formula	space group	system	functional	remark	result
GaNbO4	Pnc2	-	DD-r²SCANH	-	computed Eg^dir 5.244 eV
Mg4TaAg5	P4/mmm	-	PBEsol	-	formation energy from the elements -0.09 eV/atom
SrSnZr2O6	#146	-	evGW0@r²SCAN	-	computed Eg 4.54 eV
Sr2LaMn2O7	#107	spins alternating (100) planes	SOGGA11	doubtful: it includes the strain energy of another functional's geometry	energy difference ΔE with respect to the ferromagnetically initialised state 36.76 meV per Mn atom
Fe5CoNi4	Cmmm	-	SevenNet-l3i5 (machine-learned potential)	without LO-TO splitting	ω_max(Γ) 268 cm^-1
TiV15	#221	-	PBEsol	without LO-TO splitting	ω_max(Γ) 265 cm^-1
Ti2Co5NiAl4	I4/mmm	+1% uniaxial strain along [001]	HISS	doubtful: the cells may differ in a second way, such as a distortion that only some of them made, so their differences needn't come from the stated change	cell volume per atom 11.5 Å³/atom
SrTa2O6	C2/m	+1.5% biaxial strain in the (100) plane, other dimensions held	r2SCAN	-	energy difference ΔE with respect to the unstrained lattice 4.496 meV/atom; average of the two in-plane principal stresses (tension taken as positive) 3.508 GPa
RhSnTe	#14	at 0.5 GPa	HSE06	-	cell volume per atom 22.0 Å³/atom
Co4Pt5In	#123	-	PET-OMat-S (machine-learned potential)	-	elastic modulus C44 74.02 GPa; Poisson's ratio (Voigt–Reuss–Hill average) 0.324; polycrystalline longitudinal sound velocity 4.227 km/s; polycrystalline transverse sound velocity 2.155 km/s; Debye temperature from elastic wave velocities 295.7 K
ScGa2YN4	#25	-	HSE06	-	computed Eg 2.46 eV
CsVCl6	#216	-	PET-OMat-S (machine-learned potential)	-	formation energy from the elements -1.48 eV/atom
Ni2CuIn5	#44	-	LDA	-	density of states N(E) averaged over approximately EF ± 0.2 eV 0.455 states/eV per atom
TaNb2WS8	#44	-	r²SCAN+rVV10	-	formation energy from the elements -1.19 eV/atom
Al4ZrGeS10	#38	+1% biaxial strain in the (100) plane	GLLB-SC	-	hole conductivity effective mass (directional harmonic mean) 0.585 m₀
HfMn2As2	#139	-	HSE06	-	density of states N(E) averaged over approximately EF ± 0.2 eV 0.433 states/eV per atom; Hill-averaged shear modulus GH 76.42 GPa; Hill Young's modulus EH 202.5 GPa; elastic modulus C11 305.0 GPa; elastic modulus C12 128.2 GPa; elastic modulus C13 136.5 GPa
columbite CdNb2O6	-	-	PBEsol	doubtful	electron effective mass m* 3.96 m₀
GaAl3P2Sb2	Amm2	-3% uniaxial strain along [001]	PET-MAD-S 1.6 (machine-learned potential)	-	cell volume per atom 24.4 Å³/atom
ordered NbCoSi0.5Ge0.5	#115	+2.4% uniaxial strain along [001], other dimensions held	r2SCAN	-	computed Eg 1.14 eV
ordered Ga2S2Se0.5Te0.5	#12	at 3 GPa	HSE06	-	density of states N(E) averaged over approximately EF ± 0.2 eV 0.317 states/eV per atom
K2O8IBr	I-4m2	-	LDA	-	electron effective mass m* 0.45 m₀
SnMoS2Se2	Pm	at 4 GPa	r²SCAN+rVV10	doubtful: the average over energy may be far from the value at the Fermi level itself, and can even change the other way	density of states N(E) averaged over approximately EF ± 0.2 eV 0.334 states/eV per atom
Cd5HgSSe5	#146	-	Stillinger-Weber (force field)	-	lowest q = 0 optical phonon frequency ν_opt (minus sign if imaginary) 69.50 cm^-1
Sc3RuCoGa4	#174	-	r2SCAN	-	density of states N(E) averaged over approximately EF ± 0.2 eV 0.551 states/eV per atom